Simulation summary

[optB88-vdW] tetragonal CaPdAlSi₂ (No. 119), biaxially strained by +3.6% in the (100) plane, cell otherwise fixed: density of states N(E) averaged over approximately E_F ± 0.2 eV = 0.232 states/eV per atom, strain energy = 29.85 meV per atom, average in-plane stress (tensile positive) = 6.889 GPa
[DFT (LDA)] alpha-SnSe (Pnma), -1.6% uniaxial strain along [100]: strain energy = 1.261 meV per atom, uniaxial stress σ (positive in tension) = -1.016 GPa
[optB88-vdW] rhombohedral W₂NiAl₃ (No. 166): density of states N(E) averaged over approximately E_F ± 0.4 eV = 0.384 states/eV per atom
[r²SCAN+SOC] Cu2HgTiSSe3 (Cm), +3% shear strain between [001] and [010]: theoretical minimum vertical band gap = 0.452 eV
[DFT-HSE06] monoclinic SrMg₃SnN₄ (No. 8): theoretical minimum vertical band gap = 2.122 eV
[OFR2] tetragonal RhPt (No. 123): volume = 14 A^3/atom
[PET-MAD-S 1.6 (machine-learned potential)] Zr2AlSb3 (P-4m2): C44 = 44.09 GPa, Poisson's ratio (Voigt–Reuss–Hill average) = 0.248, polycrystalline longitudinal sound velocity = 4.684 km s⁻¹, S-wave velocity of the polycrystalline material = 2.710 km s⁻¹, Debye temperature from elastic wave velocities = 315.7 K
[DFT-HSE06] monoclinic Ba₃In₂As₃P (No. 5), at a pressure of 4 GPa: maximum distance from In to its first-shell neighbors = 2.692 angstrom, relative change in volume ΔV/V_0 = -8.090 %